Computed values

formula & space group & theory & RPBE ΔE_ads(*O) [eV] & RPBE ΔE_ads(*C) [eV] & RPBE adsorption energy difference E_ads(C) − E_ads(O) [eV] \\
\hline
Co₂Ge(210) surface & Pnma & RPBE & 0.03 & 1.89 & 1.863 \\